Calculated properties

Within r2SCAN+rVV10, the reaction O-H* + Si2H6 → O-SiH3* + SiH4 (first ligand exchange) on OH-terminated amorphous SiO₂ (4.1 OH/nm²) (lateral cell area of 1.45 nm²) (remark: one patch of a glass that a learned potential made) is found to have a product-state bond length of the newly formed Si–O bond of 1.64 angstrom.